Simulation summary

NbO₅Pu [C2/m, monoclinic]; r2SCAN; net magnetic moment μ 0.00 μB per atom
Br₃Lu [R3̄c, rhombohedral]; r2SCAN; net magnetic moment μ 0.00 μB per atom
BeSSeZn [R3m, rhombohedral]; r2SCAN+rVV10; net magnetic moment μ 0.00 μB per atom
stannite Cu₂GeSe₄Zn [I4̄2m, tetragonal]; HSE06; net magnetic moment μ 0.00 μB per atom
Ag₂O₄PtZn [P3̄1m, trigonal]; HSE06; net magnetic moment μ 0.00 μB per atom
O₄PSb [P2₁/m, monoclinic]; r2SCAN+rVV10; net magnetic moment μ 0.00 μB per atom
AlInO₃ [P6₃/mmc, hexagonal]; HSE06; net magnetic moment μ 0.00 μB per atom
B₂NiO₆Sn [R3̄, rhombohedral]; r2SCAN+U (remark: the magnetic order is undecided); net magnetic moment μ 0.20 μB per atom
Al₃B₈ [P6/mmm, hexagonal]; r2SCAN; net magnetic moment μ 0.00 μB per atom
W6Mo [R-3m]; r2SCAN+D4; net magnetic moment μ 0.00 μB per atom
FOY [P4/n, tetragonal]; r2SCAN; net magnetic moment μ 0.00 μB per atom
GaGe₃Ru₄ [P4/mmm, tetragonal]; r2SCAN+rVV10; net magnetic moment μ 0.00 μB per atom
CuAuAs2Te2 [P21/c]; r2SCAN+rVV10; net magnetic moment μ 0.00 μB per atom
BiLa₂O₂ [I4/mmm, tetragonal]; PBEsol; net magnetic moment μ 0.00 μB per atom
K₂NbO₄Ta [P6̄m2, hexagonal]; r2SCAN; net magnetic moment μ 0.00 μB per atom
Pd₆ScZr [I4mm, tetragonal]; r2SCAN; net magnetic moment μ 0.00 μB per atom
Be₂MnPt₂ [Immm, orthorhombic]; r2SCAN; net magnetic moment μ 0.00 μB per atom
Fe3Ag3Zn2 [P4/mmm]; r2SCAN (remark: the magnetic order is undecided); net magnetic moment μ 0.00 μB per atom
Cl₅ErRb₂ [Pnma, orthorhombic]; r2SCAN+rVV10 (remark: 4f moments left out); net magnetic moment μ 0.00 μB per atom
O₄RhV [Cmcm, orthorhombic]; r2SCAN+U; net magnetic moment μ 0.00 μB per atom
O₄TaTi [Pc, monoclinic]; r2SCAN+U; net magnetic moment μ 0.00 μB per atom
B₄N₄Rb [P6̄m2, hexagonal]; r2SCAN; net magnetic moment μ 0.00 μB per atom
Se₈Ta₅ [P6₃/mmc, hexagonal]; r2SCAN+rVV10; net magnetic moment μ 0.10 μB per atom
Be11CrO12 [P42/mmc]; r2SCAN+U; net magnetic moment μ 0.00 μB per atom